{"compound": "Sc6Bi2Se11S", "space_group": "Pm", "method": "DFT (r2SCAN)", "density [g/cm³]": 5.482, "mean distance to the nearest neighbour [Å]": 2.707, "lattice constant a [Å]": 11.32, "lattice constant b [Å]": 3.979, "lattice constant c [Å]": 11.34, "β of the conventional cell [°]": 109.6}
{"compound": "AgCo₄MnTe₇Se", "space_group": "R3m", "method": "DFT (r2SCAN)", "density [g/cm³]": 7.106, "mean distance to the nearest neighbour [Å]": 2.526, "lattice constant a [Å]": 7.637, "lattice constant c [Å]": 19.02, "mean distance from Se to its 4 nearest neighbours [Å]": 2.458, "mean distance from Te to its 4 nearest neighbours [Å]": 2.597}
{"compound": "Cs₄Cu₃AgO₄", "space_group": "Fmm2", "method": "hybrid DFT (HSE06)", "density [g/cm³]": 4.815, "mean distance to the nearest neighbour [Å]": 2.231, "lattice constant a [Å]": 6.204, "lattice constant b [Å]": 14.37, "lattice constant c [Å]": 13.84, "mean distance from Ag to its 2 nearest neighbours [Å]": 2.069}
{"compound": "FeNi₅W₂", "space_group": "I4/mmm", "method": "DFT (PBEsol)", "density [g/cm³]": 12.91, "mean distance to the nearest neighbour [Å]": 2.494, "lattice constant a [Å]": 4.988, "lattice constant c [Å]": 7.410, "mean distance from Fe to its 12 nearest neighbours [Å]": 2.537, "mean distance from Ni to its 12 nearest neighbours [Å]": 2.537}
{"compound": "Ti₇WO₁₆", "space_group": "P1", "method": "DFT (r2SCAN)", "density [g/cm³]": 5.464, "mean distance to the nearest neighbour [Å]": 1.943, "lattice constant a [Å]": 6.333, "lattice constant b [Å]": 6.884, "lattice constant c [Å]": 6.886, "mean distance from Ti to its 7 nearest neighbours [Å]": 2.034}
{"compound": "HfZrMo₄O₁₆", "space_group": "C2/m", "method": "r2SCAN+D3(BJ)", "density [g/cm³]": 4.751, "mean distance to the nearest neighbour [Å]": 1.789, "lattice constant a [Å]": 14.08, "lattice constant b [Å]": 5.997, "lattice constant c [Å]": 9.738, "β of the conventional cell [°]": 129.3}
{"compound": "Zn2SnSeS3", "space_group": "Cm", "method": "hybrid DFT (HSE06)", "density [g/cm³]": 4.311, "mean distance to the nearest neighbour [Å]": 2.382, "lattice constant a [Å]": 7.754, "lattice constant b [Å]": 7.858, "lattice constant c [Å]": 5.370, "β of the conventional cell [°]": 91.08}
{"compound": "In₃GaAl₄As₈", "space_group": "Pm", "method": "hybrid DFT (HSE06)", "density [g/cm³]": 4.687, "mean distance to the nearest neighbour [Å]": 2.485, "lattice constant a [Å]": 7.154, "lattice constant b [Å]": 4.123, "lattice constant c [Å]": 13.68, "β of the conventional cell [°]": 100.1}
{"compound": "Fr₃K₂AgSbP", "space_group": "R3m", "method": "DFT (r2SCAN)", "density [g/cm³]": 5.230, "mean distance to the nearest neighbour [Å]": 3.223, "lattice constant a [Å]": 6.224, "lattice constant c [Å]": 28.62, "mean distance from Sb to its nearest neighbour [Å]": 2.763, "mean distance from P to its nearest neighbour [Å]": 2.413}
{"compound": "PdPt₂Ge₄", "space_group": "P2/m", "method": "DFT (PBEsol)", "density [g/cm³]": 10.76, "mean distance to the nearest neighbour [Å]": 2.535, "lattice constant a [Å]": 6.845, "lattice constant b [Å]": 3.966, "lattice constant c [Å]": 9.235, "β of the conventional cell [°]": 104.3}
{"compound": "La₄Po₃Te", "space_group": "Pm-3m", "method": "DFT (r2SCAN)", "density [g/cm³]": 7.535, "mean distance to the nearest neighbour [Å]": 3.305, "lattice constant a [Å]": 6.609, "mean distance from Po to its 6 nearest neighbours [Å]": 3.305, "mean distance from Te to its 6 nearest neighbours [Å]": 3.305}
{"compound": "InAl₂Ga₃Se₅S", "space_group": "Cm", "method": "r2SCAN+D3(BJ)", "density [g/cm³]": 4.476, "mean distance to the nearest neighbour [Å]": 2.416, "lattice constant a [Å]": 16.35, "lattice constant b [Å]": 3.766, "lattice constant c [Å]": 11.90, "β of the conventional cell [°]": 125.4}
{"compound": "Cs₂KRbSe₆", "space_group": "Cm", "method": "hybrid DFT (HSE06)", "density [g/cm³]": 3.908, "mean distance to the nearest neighbour [Å]": 2.822, "lattice constant a [Å]": 10.93, "lattice constant b [Å]": 8.130, "lattice constant c [Å]": 8.265, "β of the conventional cell [°]": 90.21}
{"compound": "Cu₂RuPtZn", "space_group": "C2", "method": "DFT (r2SCAN)", "density [g/cm³]": 12.32, "mean distance to the nearest neighbour [Å]": 2.603, "lattice constant a [Å]": 4.583, "lattice constant b [Å]": 13.24, "lattice constant c [Å]": 4.568, "β of the conventional cell [°]": 108.1}
{"compound": "Ba₄SnGe₃O₁₂", "space_group": "P1", "method": "DFT (r2SCAN)", "density [g/cm³]": 5.145, "mean distance to the nearest neighbour [Å]": 1.957, "lattice constant a [Å]": 4.522, "lattice constant b [Å]": 5.866, "lattice constant c [Å]": 13.12, "mean distance from Ge to its 4 nearest neighbours [Å]": 1.773}
{"compound": "ZrSn₃Te₄S₄", "space_group": "P2/m", "method": "rev-vdW-DF2", "density [g/cm³]": 5.380, "mean distance to the nearest neighbour [Å]": 2.722, "lattice constant a [Å]": 8.955, "lattice constant b [Å]": 3.793, "lattice constant c [Å]": 9.891, "β of the conventional cell [°]": 94.00}